{"formula": "Cs2CdS2", "sg": "No. 72", "case": "neutral S self-interstitial (S_{i}), 50-atom cell, from the pure elements", "xc": "MACE-MPA-0 (machine-learned potential)", "formation energy [eV]": 0.23}
{"formula": "CaAs2(010) surface", "sg": "No. 62", "case": "3.8 Å film", "xc": "hybrid DFT (HSE06)", "theoretical minimum direct band gap [eV]": 0.959}
{"formula": "Mo4Te5Se2S", "case": "two-dimensional (2D) nanosheet", "xc": "hybrid DFT (HSE06)", "remark": "doubtful", "ionisation energy [eV]": 5.30}
{"formula": "HfZrTi2As2", "sg": "I4mm", "case": "neutral As-on-Zr antisite, 30-atom cell, from the pure elements", "xc": "DFT (r2SCAN)", "formation energy [eV]": 3.68}
{"formula": "Cr2InCl6", "sg": "P-31m", "case": "(11-20) surface, 9.3 Å film", "xc": "DFT (r2SCAN)", "E_vac − E_CBM [eV]": 5.65}
{"formula": "YSc2InN", "sg": "No. 123", "case": "neutral In-site vacancy (V_{In}), 30-atom cell", "xc": "hybrid DFT (HSE06)", "electronic density of states near the Fermi level (within about 0.4 eV) [states/eV per atom]": 0.531}
{"formula": "ZrSe3", "sg": "No. 11", "case": "Ge incorporated on the Se sublattice (Ge_{Se}) (site 2 of 3), 1 in 24", "xc": "rVV10", "substitutional energy [eV]": 0.74}
{"formula": "CaGa2Al", "sg": "No. 62", "xc": "DFT-PBEsol", "ΘD (elastic) [K]": 357.6}
{"formula": "TiV2(10-10) surface", "sg": "No. 194", "case": "8.7 Å film", "xc": "DFT-PBEsol", "electronic density of states near the Fermi level (within about 0.2 eV) [states/eV per atom]": 1.508}
{"formula": "LaAuSi", "sg": "P-6m2", "xc": "DFT (r2SCAN)", "volume [Å³/atom]": 23.4}
{"formula": "MgHgS2", "sg": "Cm", "xc": "hybrid DFT (HSE06)", "theoretical band gap Eg [eV]": 2.04}
{"formula": "rutile IrO2(100) surface", "case": "9.0 Å film", "xc": "DFT (r2SCAN)", "theoretical band gap Eg [eV]": 0.00, "observed": "bulk IrO2 (rutile, P42/mnm): band gap = 0 eV (metallic, no gap)"}
{"formula": "SrCoTeO5", "sg": "No. 15", "xc": "DFT (r2SCAN)", "magnetic moment [μB/atom]": 0.38}
{"formula": "VW8Mo4(10-11) surface", "sg": "No. 166", "case": "7.6 Å film", "xc": "DFT (r2SCAN)", "work function φ [eV]": 4.24}
{"formula": "Zr5Ga3O", "sg": "No. 193", "case": "Hf incorporated on the Zr sublattice (Hf_{Zr}) (17-fold site), 1 in 20", "xc": "SOGGA", "remark": "doubtful: it includes the strain energy of another functional's geometry", "substitutional energy [eV]": 0.18}
{"formula": "LaPt5Sb", "sg": "No. 2", "case": "neutral Pt-site vacancy (V_{Pt}) (11-fold site), 42-atom cell, from the pure elements", "xc": "DFT-PBEsol", "formation energy [eV]": 1.74}
{"formula": "BaPt2Ga2", "case": "slab cut parallel to the (100) plane, about 9 Å thick", "xc": "MS-B86bl", "work function φ [eV]": 3.26}
{"formula": "Ba3ScTi2O9", "sg": "No. 164", "case": "neutral Ti-site vacancy (V_{Ti}), 30-atom cell", "xc": "hybrid DFT (HSE06)", "electronic density of states near the Fermi level (within about 0.4 eV) [states/eV per atom]": 0.002, "total magnetic moment per cell [μ_B]": 6, "largest on-site spin moment [μ_B]": 0.979}
{"formula": "ordered CoGa0.75Al0.25", "sg": "No. 123", "xc": "HISS", "electronic density of states near the Fermi level (within about 0.2 eV) [states/eV per atom]": 0.226}
{"formula": "Cu3N", "sg": "No. 221", "case": "Mg incorporated on the Cu sublattice (Mg_{Cu}), 1 in 24", "xc": "DFT (r2SCAN)", "theoretical largest spacing between adjacent energy levels near the Fermi level [eV]": 0.209, "theoretical energy gap between occupied and unoccupied states [eV]": 0.000, "observed": "undoped Cu3N (anti-ReO3, Pm-3m): optical gap = 1.92 eV (UV-vis absorption)"}
{"formula": "Cs2PtF4BrCl", "sg": "No. 107", "xc": "DFT (r2SCAN)", "volume [Å³/atom]": 23.4}
{"formula": "Mg2Pb5S4Se3", "sg": "No. 160", "xc": "DFT (LDA)", "theoretical largest spacing between adjacent energy levels near the Fermi level [eV]": 0.384, "theoretical energy gap between occupied and unoccupied states [eV]": 0.384}
{"formula": "MnGa2S2Se2", "sg": "No. 1", "xc": "PBEsol+DMFT", "largest screened d-shell local moment in the paramagnetic phase [μ_B]": 4.780, "largest instantaneous d-electron local moment [μ_B]": 4.804}
{"formula": "CdZnO2", "sg": "Pna21", "case": "Ga substituting for Cd, 1 in 8", "xc": "DFT (r2SCAN)", "theoretical largest spacing between adjacent energy levels near the Fermi level [eV]": 0.499, "theoretical energy gap between occupied and unoccupied states [eV]": 0.000}
{"formula": "Pd6Sn2Si", "case": "(10-10) film, about 12 Å thick (on the ordered crystal's own axes), with Ni for the outermost Pd", "xc": "DFT (r2SCAN)", "electronic density of states near the Fermi level (within about 0.2 eV) [states/eV per atom]": 0.345}
{"formula": "Pd2Cu13", "sg": "No. 2", "case": "neutral Cu-site vacancy (V_{Cu}) (site 4 of 7), 30-atom cell, Cu-rich", "xc": "BEEF-vdW", "remark": "doubtful: it includes the strain energy of another functional's geometry", "formation energy [eV]": 0.79}
{"formula": "FeIr2(100) surface", "sg": "No. 12", "case": "9.3 Å film", "xc": "hybrid DFT (HSE06)", "remark": "not the ground state", "magnetic moment [μB/atom]": 1.42}
{"formula": "Y3Ni2AuIn3", "sg": "No. 189", "xc": "vdW-DF2", "electronic density of states near the Fermi level (within about 0.2 eV) [states/eV per atom]": 0.682}
{"formula": "ordered Mg0.75Zn0.25Te", "sg": "No. 8", "xc": "DFT (LDA)", "remark": "doubtful: it includes the strain energy of another functional's geometry", "enthalpy of formation [eV/atom]": -0.71}
{"formula": "CdZnGeO4", "sg": "Cmcm", "case": "neutral Zn-on-Cd antisite, 28-atom cell, from the pure elements", "xc": "DFT (LDA)", "remark": "doubtful: it includes the strain energy of another functional's geometry", "formation energy [eV]": -0.11}
{"formula": "WCr2(10-10) surface", "sg": "No. 194", "case": "4.1 Å film", "xc": "hybrid DFT (HSE06)", "theoretical band gap Eg [eV]": 0.00}
{"formula": "Ca2AgO6At", "sg": "R3", "case": "Se substituting for At, 1 in 4", "xc": "hybrid DFT (HSE06)", "remark": "doubtful: a missing or small moment may come from starting with too little spin, or none", "theoretical energy gap between occupied and unoccupied states [eV]": 0.000}